BLYP run on Cs3Li3P2 (R-3m) finished: calculated band gap = 1.12 eV
r2SCAN+rVV10 run on AlSBr (C2/m) finished: formation energy = -1.39 eV per atom